- KInBiH (P3m1): DFT-HSE06 volume 29.8 Å3/atom
- PSeF3 (Pmn21), at 8 GPa: PET-MAD-S 1.6+D3(BJ) (machine-learned potential) volume 14.2 Å3/atom
- LiCu2F6 (P321): DFT-PBEsol (remark: doubtful: two programs disagree under PBEsol) volume 10.4 Å3/atom
- Ca2Rh (I4/mcm): HISS volume 26.1 Å3/atom
- La6Bi3PSe2 (C2/m): PET-MAD-S 1.6 (machine-learned potential) volume 32.3 Å3/atom
- C2Cl16Si6 (P-1), pressure: 3 GPa: r²SCAN+D3(BJ) volume 21.1 Å3/atom
- WCo2 (C2/m): r²SCAN+rVV10 volume 11.8 Å3/atom
- TaTiW4 (C2/m), +1.6% uniaxial strain along [010]: DFT-PBEsol volume 16.0 Å3/atom